DFT results

DD-PBE0 gives chlorine interstitial defect in a-Ga-Zn-O, Ga/Zn = 1/1 (at a site where it rests at charge -1 as a chloride ion, with Cl bonded to Zn at 2.34 Å, Ga at 2.58 Å, Zn at 2.79 Å, Fermi level at the conduction band minimum, against ½Cl2) (remark: a learned potential made the glass; not checked against measurements; one site in one model) a formation energy of the defect in the -1 charge state of -1.64 eV. HISS gives N on O's site in amorphous InGaZnO4 of low density (5.53 g/cm³) (at an O site originally bonded to Zn at 1.96 Å, In at 2.05 Å, In at 2.07 Å, Fermi level at the conduction band minimum, against ½N2 and ½O2) (remark: a learned potential made the glass; not checked against measurements, and a related check on crystals missed; one site in one model; includes a lasting rearrangement of the glass) a formation energy of the defect in the +1 charge state of 6.58 eV. rev-vdW-DF2 predicts that the RuH(PF3) adsorbate on Ru(0001) (remark: this method missed its lab check; a bond is so stretched that an adsorbate may be little more than its pieces; a ligand is bound by another atom than usual) has a formation energy (reference phases: Ru(s), HF(g), PH3(g), H2(g)) of -2.27 eV. optB88-vdW//rev-vdW-DF2 predicts that Ta(NH3)F3 adsorbed on N-terminated ε-TaN(10-11) (remark: the same calculation in rev-vdW-DF2 missed its lab check) has a formation energy (reference phases: Ta(s), HF(g), NH3(g), H2(g)) of -6.93 eV.